First-principles data

According to PBEsol, MgSnN2 [I-42d] has a second-order elastic constant C13 of 111.0 GPa, a second-order elastic constant C33 of 172.4 GPa, a second-order elastic constant C44 of 95.72 GPa, a VRH Poisson's ratio of 0.300, a longitudinal acoustic velocity (polycrystalline average) of 6.380 km s⁻¹ and a v_t (polycrystal) of 3.409 km s⁻¹.